Simulation summary

- monoclinic CoNi₂RhRu (#8): WC density of states N(E) averaged over approximately E_F ± 0.4 eV 1.580 states/eV per atom, near-E_F spin polarization -12.74 %, maximum local spin moment 1.280 Bohr magnetons
- tetragonal Al₄Ca₂InPt₃ (#115): r2SCAN density of states N(E) averaged over approximately E_F ± 0.4 eV 0.444 states/eV per atom
- Nb5Te (Cmmm), neutral Nb vacancy (site 3 of 3), 24-atom cell: optB86b-vdW density of states N(E) averaged over approximately E_F ± 0.4 eV 0.905 states/eV per atom
- orthorhombic CaCuGe₂SiSr (#69), neutral Ge self-interstitial (Geᵢ), 24-atom cell: AM05 density of states N(E) averaged over approximately E_F ± 0.4 eV 0.296 states/eV per atom
- tetragonal Ta₃W (#123): HSE06 density of states N(E) averaged over approximately E_F ± 0.4 eV 0.895 states/eV per atom
- Ni5Si (P-62m), Ag substituting for Ni (next to 9 Ni and 3 Si), 1 in 30: HSE06 density of states N(E) averaged over approximately E_F ± 0.4 eV 0.682 states/eV per atom
- tetragonal Bi₉La₂Sr (#123), neutral Bi vacancy (VBi) (site 3 of 4), 24-atom cell: r2SCAN density of states N(E) averaged over approximately E_F ± 0.4 eV 0.533 states/eV per atom
- rhombohedral C₅NbSi₄ (#160), neutral antisite Si on the Nb sublattice (SiNb), 40-atom cell: PBEsol density of states N(E) averaged over approximately E_F ± 0.4 eV 0.168 states/eV per atom